Computed values

Within TASK on r²SCAN geometries, Cd-doped AlSb (F-43m, 5.4×10²⁰ cm⁻³, 3.12% of Al sites substituted) (non-SOC calculation, ordered array of charge-neutral dopants, undoped r2SCAN+rVV10 cell parameters) (remark: the same calculation in HSE06 missed its lab check) is found to have a free-hole optical mass m_opt of 0.423 m_0 and an unscreened Drude plasma energy of 1.32 eV.
Be-substituted BP (F-43m, B-site dopant fraction 6.25%, dopant concentration 2.7×10²¹ cm⁻³) (neutral dopants in a periodic supercell, undoped r2SCAN lattice parameters, without SOC) was studied in LAK on r²SCAN geometries (remark: the same calculation in HSE06 missed its lab check), where its free-hole optical mass m_opt equals 0.458 m_0 and its unscreened Drude plasma energy equals 2.84 eV.